Calculated properties

## ZrCl4 on fluorinated MgO(111) exposing 13.1 bridging F per 100 Å², molecular adsorption, coverage 1.09 nm⁻²
rev-vdW-DF2//r2SCAN+rVV10 results
remark: not checked against measurements
adsorption energy E_ads (negative = exothermic): -0.31 eV

## zinc blende GaP in F-43m, cubic, Cu incorporated on the Ga sublattice, charge 0, spin 1, about C3v symmetry, nucleus: Ga with 4 P at 2.34 to 2.37 Å, 3.8 Å from the atom with the most spin, mean of 3 alike
HSE results
remark: sensitive to the k-mesh; rough, as it's sensitive to the k-mesh; the isotropic part lacks core polarization
isotropic hf interaction constant a of ⁶⁹Ga: 2.99 MHz
⁶⁹Ga anisotropic hyperfine parameter b (A∥ = a + 2b): 2.63 MHz

## Ni(111) + adatom, reaction Ni* + CO(g) → Ni(CO)(g) at the added Ni atom (originally bonded to 3 Ni), surface area of 1.30 nm² per cell
rev-vdW-DF2//r2SCAN+rVV10 results
remark: not checked against measurements
energy change of the overall reaction per etched atom: 1.10 eV

## (OH + H)/AlN(10-10) (one Al-OH bond per top Al, one N-H bond per top N), W atom (bonded to 6 F, and to O of the surface) of intact adsorbed WF6, 1.08 nm⁻² coverage
r2SCAN ΔSCF on r2SCAN+rVV10 geometries results
remark: its lab check passed, but had no case like this; the surface is metastable, as it has a lower form; partly dissociated, with a bond stretched by over 18%; its calibration, in a metal, may not carry over; at best metastable, as a reacted form is lower; a bond of the surface opens; less sure, as electrons probably drifted into a level that the hole pulls down; functionals disagree widely; less sure for a transition metal in a compound
W 4f7/2 binding energy (referenced to the vacuum level of the adsorbate-free surface, calibrated to one measured line): 42.32 eV

## non-crystalline In–Ga–Zn oxide with [In]:[Ga]:[Zn] = 4:2:3, Zn atom (with a share of the trapped electrons; neighbours O at 1.91, 1.98 and 2.33 Å; nearest metal Ga at 2.50 Å; 1.72 Å from the defect) at an O vacancy (charge 0; the missing O was bonded to 1 In, 1 Ga and 2 Zn; nearest metals Ga at 1.5 Å, Zn at 1.7 Å, Zn at 2.1 Å, In at 2.4 Å and Zn at 3.4 Å)
r2SCAN ΔSCF results
remark: not checked against measurements; a learned potential made the glass
Zn 2p core-level binding energy shift relative to the Zn average in the defect-free film: 0.40 eV

## intermediate of the gas-phase oxidative addition Rh(EtCp)(CO) + CH4 → RhH(EtCp)(CH3)(CO), singlet state, after bond formation but before bond cleavage
ωB97M-V//ωB97X-D3(BJ) results
remark: not checked against measurements
ΔH_298 with respect to the isolated reactants: -46.2 kJ mol⁻¹

## bare α-Al2O3(1-102), ordered monolayer of the alcohol C12H26O (R-OH → RO* + H*, R = dodecyl, H* on a surface anion), 2.74 molecules per nm², 2 per cell
r2SCAN+rVV10 on rev-vdW-DF2 geometries results
remark: not checked against measurements
energy change per molecule on reaction of the gas with the uncoated surface (negative if energy is released): -2.72 eV

## a-HfAl2O5, reaction Hf-O + NH3 → Hf-NH2 + H-O of one molecule with one Hf-O bond, one 3.89 Å bond, chosen for its low-lying saddle point, between the attacked Hf (bonded to 6 O) and the leaving O (bonded to 1 Al and 2 Hf, at 64°, 67° and 134° to the bond)
r2SCAN+rVV10 results
remark: this method missed its lab check on reaction energies; a learned potential made the glass; other bonds change too; the search is unsure in glasses with a metal; the attacked bond doesn't fully break; counted from a lower form of the glass
energy change on reaction, starting from the free gas and the gas-free glass (negative when favoured): -0.46 eV

## the second intermediate in the aqueous cleavage of the Si-Si bond of SiHF-Si on an edge of a ten-atom cage cut from silicon and capped with H, as on a (100) face (a cluster model of silicon) by OH⁻ with N(CH3)4⁺, 3 further explicit waters, etchant at 1 mol/L, its parts already together, associative path; at this point: with the bond broken and a new group on the center
ωB97M-V/SMD//B3LYP-D4 results
IAO charge on the central Si atom: 1.28 e
charge of the departing Si atom in the intrinsic atomic orbital basis: -0.40 e
Wiberg bond order of the new Si–O bond: 0.78

## α-quartz SiO2 in P3_221, trigonal, Cd incorporated on the Si sublattice, charge state -1, total spin 1/2, approximate point group C1
r2SCAN on HSE06 geometries results
net spin magnetization summed over all Cd sites: 0.00 electrons
net spin magnetization summed over all O sites: 1.01 electrons
net spin magnetization summed over all Si sites: -0.01 electrons

## model 4 of the polar SiO2/4H-SiC interfaces, regular C-C bond with added 2 F (charge -2; 0.2 Å into the amorphous SiO2 from the interface at the Si face (0001) of 4H-SiC; nearest its centre are H at 0.6 Å, C at 1.2 Å and F at 1.4 Å) in a stack
PBEsol on HSE06 geometries results
remark: atoms' shifts narrowly missed their lab check; one small model of the interface; the passivant doesn't stay bonded at the defect
initial-state contribution to the defect-induced O 1s binding-energy shift of an atom 5.1 Å from the defect's center: -1.86 eV

## a shorted capacitor of polar (Pca21) HfO2 (001) between W(110) electrodes, 8 cation planes thick, bcc W strained to fit the film, abrupt single-domain model, polarization counted from cubic fluorite, with 1 O added for each outermost cation at its top interface, polarized toward the top interface
LDA on r2SCAN+rVV10 geometries results
remark: the same calculation in HSE06 missed its lab check
n-type Schottky barrier with polarisation pointing away from the interface: 1.43 eV
electron SBH at the interface on the head side of the polarization vector: 1.47 eV
depth of the valence-band maximum below the electrode Fermi level (P away from the interface): 2.84 eV
hole barrier Φh at the interface with positive bound polarization charge: 2.81 eV

## HCOOH* → CHOH* + O* on Cp-precovered Rh(111) (1.9 Cp/nm²), in-plane cell area 1.57 nm²
optB88-vdW//rev-vdW-DF2 results
remark: the same calculation in rev-vdW-DF2 missed its lab check on clean surfaces' barriers
reverse barrier referenced to the products adsorbed separately: 0.74 eV

## gaseous SOF, name: fluorooxosulfur
G0W0@ωB97X-D3(BJ)//ωB97X-D3(BJ) results
remark: not checked against measurements
negative of the energy of occupied level 13 relative to vacuum, counted from the highest, degenerate levels grouped: 23.1 eV
negative of the energy of occupied level 14 relative to vacuum, counted from the highest, degenerate levels grouped: 33.1 eV
negative of the energy of occupied level 15 relative to vacuum, counted from the highest, degenerate levels grouped: 33.7 eV
negative of the energy of occupied level 16 relative to vacuum, counted from the highest, degenerate levels grouped: 38.6 eV

## amorphous In-Ga-Zn oxide (In:Ga:Zn = 2:1:3), Zn atom (bonded to 4 O; 3.19 Å from the defect) at interstitial H (charge +1; as a hydroxyl; nearest metals Zn at 2.2 Å, Zn at 2.4 Å, Zn at 2.4 Å, Zn at 2.5 Å and Zn at 3.2 Å)
r²SCAN results
remark: such values missed their lab check; a learned potential made the glass; includes a lasting rearrangement of the glass
⁶⁷Zn quadrupole coupling C_Q (eQV_zz/h): -14.3 MHz
electric-field-gradient (EFG) asymmetry η: 0.55

## Ga1 In1 O4 Zn1 in P2/m, monoclinic, Sn incorporated on the Ga sublattice paired with a Zn monovacancy, ordered cations, spin moment of 1 μB in the 0 charge state and 0 μB in the -1 charge state
HSE results
remark: one charge is never the lowest (negative U); such values missed their lab check
PL band width W(0 K) for electron capture by the 0 state: 0.51 eV

## hydroxylated tetragonal SrTiO3(001) (SrO termination, reconstructed) with Sr-Sr bridging OH and lattice OH, after adsorbing 5.0 HCl per nm², surface area of 1.21 nm² per cell
r2SCAN+rVV10 results
remark: a rebuilt layer, which a real surface needn't reach
number of back bonds broken in the simulation cell: 13

## the reaction SiF3CH3* → CH3* + SiF3* on Si-terminated Mo5Si3(110)
rev-vdW-DF2 results
remark: not checked against measurements
ΔE_rxn (species adsorbed separately): -0.42 eV

## a Si vacancy near the interface of SiO2 on Si0.5Ge0.5(001) strained to Si, 0.9 Å into the Si0.5Ge0.5 from interface 1, at a site bonded to 1 Ge + 2 O + 1 Si
r²SCAN results
remark: one site in one model; one charge is only metastable; the defect moves or rebonds away from this site; the same calculation in HSE06 missed its lab check
Et − Ev (-1/-2), Si0.5Ge0.5: 1.63 eV

## cubic rocksalt (B1) AlN with gallium and gadolinium substituting 12.5% and 12.5% of the cations, respectively, fully relaxed, single Al36Ga6Gd6N48 SQS
HSE06 on r2SCAN+rVV10 geometries results
remark: this method missed its lab check; 4f levels left out
calculated energy band gap (counting any defect levels): 3.6 eV

## non-crystalline In–Ga–Zn oxide with [In]:[Ga]:[Zn] = 10:1:1, O atom (bonded to 3 In and 1 Ga; to 2 In and 1 Ga without the defect; 2.91 Å from the defect) at an O vacancy (charge +2; the missing O was bonded to 4 In; nearest metals In at 2.0 Å, In at 2.2 Å, In at 2.3 Å, In at 2.3 Å and Ga at 3.4 Å)
r²SCAN results
remark: not checked against measurements; a learned potential made the glass; without the cell's charged background, about 0.2 eV higher per unit of positive charge; with the core hole its sign may differ
initial-state contribution to the O 1s binding energy shift from the average over O atoms in the defect-free film: -0.12 eV
initial-state oxygen 1s core-electron binding energy minus that of the same atom without the defect: 0.28 eV

## diamond (C), substitutional N dopant paired with a substitutional S dopant, q = +1
r²SCAN results
remark: such values missed their lab check; one k-point can split like atoms by about 0.3 eV
average change in carbon 1s binding energy from its perfect-crystal value for 3 atoms 1.9 Å from the defect center (initial-state approximation): 1.54 eV
initial-state C 1s core-level shift ΔEB with respect to the perfect crystal for the atom at 2.2 Å from the defect centre: 1.57 eV
average change in carbon 1s binding energy from its perfect-crystal value for 2 atoms 2.3 Å from the defect center (initial-state approximation): 1.56 eV
average change in carbon 1s binding energy from its perfect-crystal value for 2 atoms 2.6 Å from the defect center (initial-state approximation): 0.96 eV
average change in carbon 1s binding energy from its perfect-crystal value for 2 atoms 2.7 Å from the defect center (initial-state approximation): 1.14 eV
average change in carbon 1s binding energy from its perfect-crystal value for 3 atoms 3.1 Å from the defect center (initial-state approximation): 0.45 eV

## gas-phase reaction AlH(CH3)(NH2) + NH3 → AlH(NH2)2 + CH4
r2SCAN-D4//ωB97X-D3(BJ) results
remark: the same calculation in ωB97M-V missed its lab check on activation energies
singlet TS enthalpy relative to isolated reactants (T = 298 K): 18.9 kJ mol⁻¹

## Si–H bond of SiH2(CH3)–H, a cluster model of hydrogen-rich SiC or SiCO, cleaved by HF2⁻ in water, 3 additional explicit H₂O, etchant at 1 mol L⁻¹, alternative pathway (direct, no adduct) rather than the lowest found
ωB97M-V/C-PCM//B3LYP-D4 results
remark: this method missed its lab check
Gibbs free energy barrier at 25 °C (largest rise from the reactants or any preceding minimum): 94.8 kJ mol⁻¹

## interstitial Hf in amorphous W36Si14N50, atom relaxed after insertion at the largest voids, unweighted mean over sites
r²SCAN results
remark: this method missed its lab check; a learned potential made the glass; single hops understate the barrier to diffusion
migration barrier of the lowest-energy single hop, relative to its starting site: 2.67 eV

## the aqueous oxidation of the Si-Si bond of SiH2F-SiH3 (a cluster model of silicon) by ClO⁻, 3 further explicit waters, etchant at 1 mol/L, multistep oxidation
ωB97M-V/C-PCM//B3LYP-D4 results
remark: this method missed its lab check
ΔG of the reactant complex vs. separated reactants (25 °C): 33.0 kJ mol⁻¹
G(adduct intermediate) − G(separated reactants) at 25 °C: -11.0 kJ mol⁻¹
Gibbs energy of the second transition state relative to the separated reactants (Si-O forms, Si-Si breaks and O-Cl breaks, 25 °C): 20.8 kJ/mol
Gibbs free energy of the product complex relative to the separated reactants at 25 °C: -506.5 kJ mol⁻¹

## substitutional Al on W sites at the (114)[1-10] symmetric tilt grain boundary of C11b-WSi2, one segregated atom for every 0.82 nm² of boundary
GGA-PBEsol results
remark: not checked against measurements
energy change on moving the solute from a substitutional site in bulk WSi2 to the most stable segregation site: -1.70 eV

## bare (010) face of beta-Ga2O3, C atom (bonded to 3 H and C; one of 2 alike) of intact adsorbed iPrOH, 0.73 nm⁻² coverage
r2SCAN on r2SCAN+rVV10 geometries results
remark: the surface is metastable, as it has a lower form
ground-state q_Bader(C): -0.04 e
C Bader charge (core-hole state, incl. hole charge): -1.13 e
number of electrons gained by the adsorbate on core-hole formation from Bader analysis, which overestimates the charge transfer: 0.10
peak-to-peak variation of the initial-state carbon 1s shift among like atoms: 0.13 eV

## the reaction Co(iPr-amd)2(g) + 2 SiCl4(g) + H2(g) → CoSi2(s) + 6 C2H4(g) + 4 HCN(g) + 8 HCl(g), iPr-amd: N,N'-diisopropylacetamidinate
optB88-vdW//rev-vdW-DF2 results
remark: this method missed its lab check, putting depositions too far uphill
ΔEel for the reaction: 16.44 eV
Gibbs free energy change at 200 °C for gaseous reactants and products each at 1 bar: 4.48 eV
Gibbs free energy change at 300 °C for gaseous reactants and products each at 1 bar: 2.30 eV
Gibbs free energy change at 400 °C for gaseous reactants and products each at 1 bar: 0.13 eV

## Si in Fd-3m, cubic, interstitial S at the full screw dislocation core, Burgers vector 1/2⟨110⟩, line along ⟨110⟩, core structure: glide set, reconstructed with a double period, one defect per 15.4 Å of line
r²SCAN results
remark: this method missed its lab check
segregation energy to the dislocation with EF at VBM + 0.21 eV, sign chosen so that positive means attraction: 2.94 eV
segregation energy to the dislocation with EF at VBM + 0.57 eV, sign chosen so that positive means attraction: 2.94 eV

## Ge(100)(2×1)-Cl (one Cl atop each dimer atom) with 3.1 F per nm² substituted for Cl, surface area of 1.28 nm² per cell
r2SCAN+rVV10 results
remark: this method missed its lab check on level shifts
change in vacuum level on surface modification, aligned to the potential in the slab interior: 0.32 eV

## In-Ga-O in the amorphous phase (In:Ga at. ratio 2:1), O atom (neighbours Ga at 1.91 Å (which has 4 O), In at 2.12 Å (5 O), In at 2.21 Å (5 O), In at 2.31 Å (6 O); 2.32 Å from the defect) at an O vacancy (charge 0; the missing O was bonded to 4 In; nearest metals In at 1.7 Å, In at 1.9 Å, In at 2.3 Å, In at 2.4 Å and Ga at 3.5 Å)
r²SCAN results
remark: such values missed their lab check; a learned potential made the glass; it may ionize in a larger cell
C_Q (e²qQ/h) of ¹⁷O: 2.53 MHz
electric-field-gradient (EFG) asymmetry η: 0.26